DFT results

According to r²SCAN+SOC, ordered In0.125Ga0.875As (space group F-43m) has a r2SCAN gap with the coupling of 0.57 eV.